First-principles data

Ag3SbS2TeSe in P1 was studied in PET-OMAD-S (machine-learned potential), where its volume equals 25.7 Å³ per atom.